Simulation summary

## Sr5NbN4F2 in Amm2
r²SCAN results
average partial charge on strontium by Bader partitioning: 1.44 e
average partial charge on niobium by Bader partitioning: 2.24 e
average partial charge on nitrogen by Bader partitioning: -1.82 e

## Ca4HfNb3N8 in R-3m
r²SCAN results
average partial charge on calcium by Bader partitioning: 1.39 e
average partial charge on hafnium by Bader partitioning: 2.30 e
average partial charge on niobium by Bader partitioning: 2.18 e
average partial charge on nitrogen by Bader partitioning: -1.80 e

## Re4Xe3O10F14 in P-1
r2SCAN+rVV10 results
average partial charge on rhenium by Bader partitioning: 3.22 e
average partial charge on xenon by Bader partitioning: 1.09 e
average partial charge on oxygen by Bader partitioning: -0.73 e
average partial charge on fluorine by Bader partitioning: -0.63 e

## NdMnGeH in P4/nmm, tetragonal
r²SCAN results
average partial charge on neodymium by Bader partitioning: 1.64 e
average partial charge on manganese by Bader partitioning: 0.44 e
average partial charge on germanium by Bader partitioning: -1.39 e
average partial charge on hydrogen by Bader partitioning: -0.68 e